Simulation summary

interstitial H near the interface of HfO2 on Si(001), 2.2 Å into the amorphous HfO2 from interface 1, the upper (001) face of Si against HfO2, bonded to 1 O at charge +1, bonded to 1 Hf + 1 Si at charge -1
functional: r²SCAN
remark: one site in one model; shallow levels aren't counted
stable charge across the gap of Si: 1 e

H_i close to the Si(110)–SiO₂ boundary, 5.2 Å into the amorphous SiO2 from interface 2, bonded to 1 O at charge +1, bonded to 1 Si at charge -1
functional: HISS
remark: one site in one model; shallow levels aren't counted; its depth differs with its charge
stable charge across the gap of Si: 1 e

Si dangling bond (backed by two N and one O) with added H near the interface of Si4O5N2 on Si(001), 1.9 Å into the amorphous Si4O5N2 from interface 1
functional: HSE06
remark: one site in one model; shallow levels aren't counted; a lower structure may be missing
stable charge across the gap of Si: 0.00 e

Si dangling bond (backed by two Si and one O) with added H near the interface of HfO2/nitrided SiO2 on Si(001), 0.4 Å into the Si from interface 4, the lower (001) face of Si against SiO2
functional: HSE06
remark: one site in one model; shallow levels aren't counted; a lower structure may be missing
stable charge across the gap of Si: 0.00 e